Task: estimate the CAM-B3LYP result for F-site Se in Cs3SO4F (P-43m) (1 in 4).
Answer: calculated largest energy gap near the Fermi level 4.021 eV, calculated occupied-unoccupied gap 1.876 eV and total spin moment per cell 1 μ_B

Task: estimate the DFT (PBEsol) result for the (11-20) surface of LaNiO6I (P312) (7.8 Å film).
Answer: CBM depth below vacuum 5.2 eV

Task: estimate the DFT (PBEsol) result for ZrPtSi (P63mc).
Answer: E_form -1.1 eV per atom

Task: estimate the DFT (PBEsol) result for Ta3Se12I (P4/mnc) (remark: doubtful: the gap is so narrow that the bands may be crossed or inverted).
Answer: calculated VBM–CBM gap 0.1 eV

Q: What does vdW-DF2 give for a neutral S vacancy (next to 1 Hg and 3 Zn) in ordered Mg0.5Hg0.25Zn0.25S (P3m1) (32-atom cell, from the pure elements) (remark: doubtful: it includes the strain energy of another functional's geometry)?
A: The formation energy E_f is 2.1 eV.

Q: What does optB88-vdW give for the (110) surface of Nb3SiN (Cmcm) (6.3 Å film) (remark: doubtful: it includes the strain energy of another functional's geometry)?
A: The surface formation energy is 2.5 J/m2.

Task: estimate the vdW-DF-C09 result for ordered In0.75Ga0.25Sb (C2).
Answer: mean density of states in a window of roughly ±0.4 eV centred on EF 0.428 states/eV per atom

Task: estimate the HSE06 hybrid DFT result for Ga-site Sn in CaRh2GaSi (I4mm) (1 in 5).
Answer: mean density of states in a window of roughly ±0.4 eV centred on EF 0.296 states/eV per atom